According to DFT-r2SCAN, the cesium yttrium fluoride Cs$_3$YF$_6$ (space group P2$_1$/c, No. 14) has a distance to the next valence band of 0.00 eV.